Calculated properties

CdRh₂O₄ [#141], Ir_Rh, 1/8 substitution by DFT-HSE06 => calculated widest gap near the Fermi level 2.215 eV, calculated gap between filled and empty levels 2.215 eV
(101)-oriented TiTa₄Mo₅ surface [#123], 9.4 Å thick film by DFT-r2SCAN => surface energy 3.14 J/m2
TiPdGe [#189] by RPA@r2SCAN => formation energy -0.72 eV/atom
Ti₆CuAl₅ [#65], Ti_Al⁰ (site 2 of 3), periodic cell with 36 atoms by DFT-HSE06 => density of states within about 0.4 eV of the Fermi level 0.675 states/eV per atom
(112̄0)-oriented RuNi₂Cu₂ surface [#166], 8.9 Å thick film by DFT-PBEsol => surface energy 2.49 J/m2
Mg₁₃Ag₂ [#2], Cu_Ag, 1/6 substitution by OFR2 => density of states within about 0.4 eV of the Fermi level 0.358 states/eV per atom
Ti2VIr3 [P4/mmm] by PET-OMAD-S (machine-learned potential) => lowest optical phonon at the zone centre (negative if imaginary) 57.37 cm⁻¹
Ti₃Ta₃Si₄ [#5], Sb_Si (site 3 of 3), 1/12 substitution by DFT-HSE06 (remark: doubtful: it includes the strain energy of another functional's geometry) => substitution energy 2.10 eV